Calculated properties

tetragonal YPt2Zn4 in I4/mmm, #139, (2 1 1) surface | r²SCAN | WF 4.22 eV